Simulation summary

At the rev-vdW-DF2 level, the BO(a) → B(a) + O(a) dissociation step on the Ir(111) facet (remark: this method missed its lab check) shows an activation barrier from the adsorbed reactant of 2.21 eV.
At the LAK on r²SCAN geometries level, an H atom (neighbours Ga at 1.79 Å (which has 4 O), Zn at 2.21 Å (4 O), In at 2.28 Å (5 O); nearest O at 2.48 and 2.54 Å) at an O vacancy holding one H (charge +1; as H on metal; the missing O was bonded to 2 In, 1 Ga and 1 Zn; nearest metals Ga at 2.0 Å, Zn at 2.2 Å, In at 2.4 Å, In at 2.6 Å and In at 2.8 Å) in amorphous In-Ga-Zn oxide (In:Ga:Zn = 4:1:1) (remark: such values missed their lab check, which had only other elements; a learned potential made the glass) shows a quadrupole coupling C_Q of ²H of 0.027 MHz and a field-gradient asymmetry η of 0.34.
According to r²SCAN+rVV10, t-phase Hf0.5Zr0.5O2 (space group P42/nmc) with 12.5 cation% Ti (in-plane lattice fixed to the polar phase's (111) plane at 0% biaxial strain, most stable orientation of this phase, one Hf14Zr14Ti4O64 special quasirandom structure) (remark: the tetragonal cell is distorted, and is tetragonal only on average) has a density of 7.761 g/cm³ and an effective polar phonon frequency of 194 cm-1.
According to HSE06 on r²SCAN geometries, an H atom (neighbours Ga at 1.60 Å (which has 3 O), Zn at 2.14 Å (4 O), Zn at 2.25 Å (3 O); nearest O at 2.59 and 2.68 Å) at an O vacancy holding one H (charge 0; as H on metal; the missing O was bonded to 1 Ga and 3 Zn; nearest metals Ga at 1.7 Å, Zn at 2.2 Å, Zn at 2.3 Å, Zn at 2.7 Å and Zn at 3.3 Å) in amorphous gallium zinc oxide with an atomic Ga:Zn ratio of 1:5 (remark: a learned potential made the glass; it may ionize in a larger cell; this form is never the stable one in HSE06) has a net s spin on the atom (in its PAW sphere) of 0.002 electrons.
According to transition-state theory on optB88-vdW//r²SCAN+rVV10, tetrakis(dimethylamido)hafnium adsorbed on Ru(0001) + (2×2)-O_hcp at θ = 1/4 (surface cell area 1.01 nm², p = 10 Pa) (remark: not checked against measurements; crowded by its periodic images) has a log10 of the equilibrium fractional coverage by the intact molecule, ignoring reactions (250 °C) of 0.0.
According to DFT (PBEsol), the band of the rock of CH3 bonded to Si (the highest in wavenumber of 3 such; 2 modes per cell) at the reacting site after the step N-H* + SiMe2(NMe2)2 → N-SiMe2(NMe2)* + HNMe2 on NH2/NH-terminated β-Si3N4(0001) (6.0 NH2 nm⁻², 6.0 NH nm⁻²) (cell area 1.5 nm²) (remark: not checked against measurements; the product may have lower forms) has an infrared intensity (per cell, field normal to the surface) of 10 km/mol.
At the r²SCAN+rVV10//rev-vdW-DF2 level, the decomposition of chemisorbed or physisorbed CH3CH(CH2)CH3 to surface-bound CH3CH(CH)CH3 and H on Al/Co-terminated CoAl(110) (remark: the same calculation in rev-vdW-DF2 missed its lab check; the slab's lower magnetic state isn't used) shows an activation barrier from the adsorbed reactant of 0.30 eV.
At the r²SCAN with half a core hole level, an O atom (neighbours Zn at 2.03 Å (which has 4 O), Zn at 2.03 Å (4 O), In at 2.13 Å (6 O), In at 2.25 Å (6 O)) in amorphous In-Ga-Zn oxide (In:Ga:Zn = 2:1:1) (defect-free, quenched sample 4, 1 eV broadening, energy scale calibrated to ZnO's measured peak) (remark: not checked against measurements; a learned potential made the glass) shows a peak cross-section of the O K-edge absorption (1st of 3 peaks) of 0.87 Mb, a peak cross-section of the O K-edge absorption (2nd of 3 peaks) of 1.18 Mb and a peak cross-section of the O K-edge absorption (3rd of 3 peaks) of 0.42 Mb.